Computed values

Ba2MnTe3 [Pnma, orthorhombic] / r2SCAN+rVV10 / square root of the a-axis mean-square displacement of Te at 298 K 0.116 Å / rms displacement u_rms of Te along [010] at T = 298 K 0.112 Å / rms vibrational amplitude of tellurium in the c direction at 298 K 0.114 Å
Fe3Sb2O4Br4 [Cmce, orthorhombic] / r2SCAN+U+rVV10 and HSE06 (remark: has imaginary modes) / ε_∞ 4.04 / ionic permittivity 14.2 / refractive index (RI) 2.01 / birefringence 0.164 / R (below E_g) 0.113 / optical polarizability 33.9 Å³ per formula unit
Ba2Sb2O5 [P21/c, monoclinic] / r2SCAN / maximum phonon wavenumber 677 1/cm / highest zone-center longitudinal optical phonon frequency 677 1/cm / arithmetic mean of the phonon frequencies 247 1/cm / equivalent Debye temperature for the first phonon frequency moment 474 K / widest phononic band gap 63 1/cm / phonon zero-point energy E_ZP 46.0 meV/atom
BiMgCo3O8 [R-3m], at 600 K / r2SCAN+U / cubic anharmonic force as a percentage of the harmonic force at classical thermal displacements 18 / percentage contribution of four-phonon processes to the scattering of heat-carrying phonons 6 / wave-like tunneling share of κ_L in percent 3
Sr5Al2As6 [Pbam, orthorhombic] / r2SCAN+rVV10 / vib. free energy (50 K) 27 meV/atom / vib. free energy (100 K) 23 meV/atom / vib. free energy (200 K) 1 meV/atom / vib. free energy (298 K) -31 meV/atom / vib. free energy (600 K) -174 meV/atom / vib. free energy (1000 K) -423 meV/atom
YCuSeS [P3m1, trigonal] / r2SCAN / square root of the per-axis mean-square displacement (MSD) of Y at 298 K 0.092 Å / square root of the per-axis mean-square displacement (MSD) of Cu at 298 K 0.122 Å / square root of the per-axis mean-square displacement (MSD) of Se at 298 K 0.088 Å / square root of the per-axis mean-square displacement (MSD) of S at 298 K 0.092 Å
ZnInGaO4 [Cmcm], In 3d core level, reference: indium, in space group 139 / r2SCAN / binding energy relative to the valence band maximum 442.98 eV / core-level shift (CLS) -0.92 eV / initial-state contribution to the core-level shift -2.69 eV / final-state screening contribution to the chemical shift 1.77 eV
Y4CN [Imma, orthorhombic] / r2SCAN / ħΩ_p 2.6 eV / r.m.s. band velocity at the Fermi level 0.31 ×10⁶ m/s / ħω_ln 22 meV / ħω̄_2 29 meV / EPC constant λ × second moment of the phonon energy ⟨ω²⟩ 250 meV² / energy below which phonons contribute 50% of the EPC constant λ 20 meV
lanthanum oxysulfide (La2O2S) [P63/mmc, hexagonal], T = 300 K / r2SCAN / phonon thermal conductivity in the a direction inside one 100 nm grain 6.8 W/(m K) / b-axis κ_ph within one 100 nm crystallite 6.8 W/(m K) / phonon thermal conductivity in the c direction inside one 100 nm grain 3.7 W/(m K)
Sc2CrTeO8 [Cmmm, orthorhombic], T = 600 K / r2SCAN / upper cut-off frequency enclosing 50% of the integrated spectral thermal conductivity κ(ω) 99 1/cm / upper cut-off frequency enclosing 90% of the integrated spectral thermal conductivity κ(ω) 288 1/cm
Cs3MnCl5 [I4/mcm, tetragonal] / r2SCAN+U+rVV10 / square root of the per-axis mean-square displacement (MSD) of Cs at 0 K 0.051 Å / square root of the per-axis mean-square displacement (MSD) of Mn at 0 K 0.055 Å / square root of the per-axis mean-square displacement (MSD) of Cl at 0 K 0.072 Å
Na2B2S5 [Pnma, orthorhombic] / r2SCAN / vib. free energy (50 K) 57 meV/atom / vib. free energy (100 K) 53 meV/atom / vib. free energy (200 K) 36 meV/atom / vib. free energy (298 K) 11 meV/atom / vib. free energy (600 K) -104 meV/atom / vib. free energy (1000 K) -312 meV/atom
SrGaAlS4 [P4/nbm, tetragonal] / r2SCAN / highest polar LO phonon frequency 511 1/cm
Cr4SnSe8 [F-43m] / r2SCAN / mean on-site force constant Φ_ii of Cr 158 N/m / mean on-site force constant Φ_ii of Sn 165 N/m / mean on-site force constant Φ_ii of Se 119 N/m
MnCr2Se3S [Cm, monoclinic], T = 600 K / r2SCAN / cubic anharmonic force as a percentage of the harmonic force at classical thermal displacements 24 / percentage contribution of four-phonon processes to the scattering of heat-carrying phonons 11 / wave-like tunneling share of κ_L in percent 9
ordered Sn0.8Ge0.2Te0.8Se0.2 [R3m, rhombohedral], p-type transport / HSE06+SOC / 300 K Seebeck coefficient when doped to 1e+18 carriers per cubic centimeter 282 μV K⁻¹ / 300 K Seebeck coefficient when doped to 1e+19 carriers per cubic centimeter 136 μV K⁻¹ / 300 K Seebeck coefficient when doped to 1e+20 carriers per cubic centimeter 65 μV K⁻¹
Ca2FeNbO6 [P21/c, monoclinic], T = 600 K / r2SCAN+U / lattice thermal conductivity along the a axis 3.0 W/(m K) / lattice thermal conductivity along the b axis 2.7 W/(m K) / c-axis lattice thermal conductivity 3.0 W/(m K)
cesium dichloroiodide (CsICl2) [R-3m, rhombohedral] / r2SCAN+rVV10 and r2SCAN / frequency of the strongest IR mode 216 1/cm / integrated IR intensity (strongest peak) 486 km/mol / total infrared intensity 584 km/mol / highest polar LO phonon frequency 294 1/cm
ordered CrSe1.5S0.5 [P3m1, trigonal], T = 600 K / r2SCAN+rVV10 / median group velocity v_g of the heat carriers in the direction of maximum thermal conductivity 2.5 km s⁻¹ / median relaxation time of heat-carrying phonons along the highest-κ direction 14 ps
ordered Mg0.5Cd0.5GeP2 [I-4, tetragonal], conduction electrons / r2SCAN+SOC / maximum PF/τ at 300 K with a Seebeck coefficient of at least 100 μV/K in magnitude 20 ×10¹⁰ W/(m K² s)
magnesium silicide (Mg2Si) [Fm-3m, cubic] / r2SCAN / temperature derivative of the energy gap at 300 K -0.12 meV/K / zero-point renormalization of the band gap -35 meV / ΔE_g at 300 K relative to the static-lattice gap -56 meV / ΔE_g (0 K → 300 K) -21 meV / average electronic dielectric constant 12.80; vs lab value: electronic permittivity 13.3
Al4SiO8 [C2/m, monoclinic], T = 600 K / r2SCAN / median group velocity v_g of the heat carriers in the direction of maximum thermal conductivity 4.1 km s⁻¹ / median relaxation time of heat-carrying phonons along the highest-κ direction 2.1 ps
Er2Cu2O5 [Pna21, orthorhombic] / r2SCAN (remark: without LO-TO splitting) / ω_max(Γ) 639 1/cm
TbAgSe2 [I41md, tetragonal] / r2SCAN (remark: 4f levels left out) / P_s 10.6 μC/cm² / switching energy barrier ΔE (upper limit) 2.9 meV/atom / upper bound on the polar well depth 2.9 meV/atom / intrinsic coercive field E_c (upper bound) 2.7 MV/cm / energy of the nonpolar reference structure relative to the polar phase 2.9 meV/atom
gamma-Y2Si2O7 [P21/c], at 300 K / r2SCAN / frequency at 50% cumulative lattice thermal conductivity for 100 nm grains 91 1/cm / frequency at 90% cumulative lattice thermal conductivity for 100 nm grains 269 1/cm
BaAl2(P2O7)2 [P-1, triclinic] / r2SCAN / ε_∞ 2.53 / ionic permittivity 4.07 / refractive index (RI) 1.59 / birefringence 0.032 / R (below E_g) 0.052 / optical polarizability 21.5 Å³ per formula unit
MgSnN2 [I-42d], at 600 K / r2SCAN / lattice thermal conductivity along the a axis 21 W/(m K) / lattice thermal conductivity along the b axis 21 W/(m K) / c-axis lattice thermal conductivity 26 W/(m K)
thorium diarsenide (ThAs2) [Pnma, orthorhombic] / HSE06+SOC / Seebeck coefficient along c at zero doping and T = 300 K 21 μV K⁻¹ / Seebeck coefficient along c at zero doping and T = 600 K 42 μV K⁻¹ / Seebeck coefficient along c at zero doping and T = 900 K 54 μV K⁻¹
NiCo5S8 [F-43m, cubic] / r2SCAN (remark: without LO-TO splitting) / ω_max(Γ) 387 1/cm
Mg31NiO32 [Pm-3m] / r2SCAN+U (remark: without LO-TO splitting) / ω_max(Γ) 631 1/cm
CeOs4P12 [Im-3, cubic], T = 600 K / r2SCAN / upper cut-off frequency enclosing 50% of the integrated spectral thermal conductivity κ(ω) 56 1/cm / upper cut-off frequency enclosing 90% of the integrated spectral thermal conductivity κ(ω) 151 1/cm
CdAl4Sb4S [R3m] / r2SCAN (remark: signs depend on the cell's orientation) / second-harmonic generation coefficient d33 -64.8 pm/V / second-harmonic generation coefficient d22 40.5 pm/V / second-harmonic generation coefficient d31 30.6 pm/V